{"formula": "C4H4FN3O", "sg": "P21/c, no. 14", "case": "at p = 6 GPa", "xc": "HSE06+D3", "calculated E_gap [eV]": 4.3}